PBEsol predicts that Li8Be4SnGe3 (space group P-43m) has a mixing energy relative to Li2BeSn and Li2BeGe in the F-43m structure of 9.590 meV/atom. PBEsol+D3(BJ) predicts that Li4Be2SnGe (space group P-4m2) (remark: doubtful: it includes the strain energy of another functional's geometry) has a mixing energy relative to Li2BeSn and Li2BeGe in the F-43m structure of 10.81 meV/atom.